DFT (LDA) predicts that Ga$_{2}$In$_{3}$Al$_{5}$As$_{10}$ [Pm] has a ΔH$_{mix}$ relative to In$_{4}$GaAs$_{5}$ (Cm) and Al$_{4}$GaAs$_{5}$ (Cm) of 5.222 meV atom⁻¹.
hybrid DFT (HSE06) predicts that Ga$_{2}$In$_{5}$Al$_{3}$As$_{10}$ [Pm] (remark: doubtful: it includes the strain energy of another functional's geometry) has a ΔH$_{mix}$ relative to In$_{4}$GaAs$_{5}$ (Cm) and Al$_{4}$GaAs$_{5}$ (Cm) of 4.785 meV atom⁻¹.